Computed values

formula, symmetry, method, bare Drude plasma energy [eV], smallest eigenvalue of the unscreened plasma frequency tensor [eV], lowest plasmon energy [eV], −Re(ε)/Im(ε) at a wavelength of 633 nm, solar absorptance at zero transmittance [%], VLT (10 nm film) [%]
Ba2Ag5Al5, Amm2, DFT (r2SCAN), 2.76, 2.61, 10.36, 0.12, 42, 22